HSE06 predicts that a neutral Ba vacancy in BaRhAl6 (P4/mmm) (32-atom cell) has an electronic DOS in a window of about ±0.4 eV centered on the Fermi energy of 0.346 states/eV per atom.

MEAM (force field) predicts that MnFeCo$_2$Ni$_6$ (P2$_1$/m, No. 11) has a V/N of 11 Å³/atom.

HSE06 predicts that Cd3MgSSeTe4Zn2 (Cm) (remark: doubtful: it includes the strain energy of another functional's geometry) has a mixing enthalpy with respect to Cm Mg$_3$Cd$_3$SeSTe$_4$ and Cm Zn$_3$Cd$_3$SeSTe$_4$ of 5.954 meV per atom.

HISS predicts that the (10$\bar{1}$0) face of Hf$_2$NiAsP (P6$_3$/mmc, No. 194) (13.0 Å film) has a work function Φ of 3.9 eV.

r2SCAN+D3(BJ) predicts that a neutral Se vacancy in Sr2Cu3Se2O2 (I4/mmm) (36-atom cell, from the pure elements) (remark: doubtful: it includes the strain energy of another functional's geometry) has a formation energy E$_f$ of 3.3 eV.

rev-vdW-DF2 gives Ag substituting for Al in Al6Ge5 (R-3c) (1 in 24) (remark: doubtful: it includes the strain energy of another functional's geometry) a substitution energy E$_{sub}$ of 1.0 eV.

r2SCAN predicts that TeSeO$_4$ (C222$_1$, No. 20) (remark: doubtful: the cell and its end members may not have kept one structure) has a mixing enthalpy with respect to P41212 TeO$_2$ and P41212 SeO$_2$ of 12.96 meV per atom.

PBEsol predicts that silver indium diselenide (R$\bar{3}$m, No. 166) has an electronic DOS in a window of about ±0.4 eV centered on the Fermi energy of 0.350 states/eV per atom.

HISS gives the (101) face of ScNi$_2$Ge$_3$ (I4/mmm, No. 139) (7.7 Å film) an electronic DOS in a window of about ±0.2 eV centered on the Fermi energy of 0.384 states/eV per atom.

HSE06 predicts that ScTi$_2$Ga$_4$ (I4/mmm, No. 139) has an electronic DOS in a window of about ±0.4 eV centered on the Fermi energy of 0.537 states/eV per atom.

MACE-MPA-0 (machine-learned potential) gives RuCuAl3 (I4mm) a second-order elastic constant C$_{44}$ of 89.26 GPa, a Poisson's ratio ν$_H$ in the Hill approximation of 0.292, an aggregate compressional wave velocity V$_P$ of 6.507 km/s, a transverse wave speed c$_T$ in a polycrystalline solid of 3.527 km/s and a Debye characteristic temperature from elastic data of 491.0 K.

r2SCAN+SOC predicts that the (100) surface of Ti5Au2Al (I4/mmm) (10.0 Å film) (remark: doubtful: it includes the strain energy of another functional's geometry) has a surface energy γ of 1.9 J/m^2.

r2SCAN+rVV10 gives TaMnNiRh$_5$ (Pmmm, No. 47) an electronic DOS in a window of about ±0.4 eV centered on the Fermi energy of 0.879 states/eV per atom, a spin polarization ratio near the Fermi energy of 14.51 % and a highest spin moment of any atom of 3.865 μ_B.

HSE06 predicts that a neutral Nb antisite on the Rh site (site 1 of 4) in Nb$_3$Rh$_7$ (P$\bar{1}$, No. 2) (30-atom cell, Nb-rich) (remark: doubtful: it includes the strain energy of another functional's geometry) has a formation energy E$_f$ of 0.2 eV.

r2SCAN+rVV10 gives the (100) surface of Na2TlPS4 (I-42m) (7.0 Å film) an E$_{vac}$ − E$_{CBM}$ of 3.2 eV.

PBEsol gives Ba substituting for K in KNaPH (P3m1) (1 in 18) (remark: doubtful) a net μ$_{spin}$ per cell of 0.241 μ_B and a highest spin moment of any atom of 0.006 μ_B.